Calculated properties

SiAs2Se4 (Pccm, #49) | r²SCAN, from the optical spectrum | free-carrier plasma energy 5.66 eV
Mg2SrSi2 (I4/mmm, #139) | r²SCANh | net magnetic moment μ 0.00 μB/atom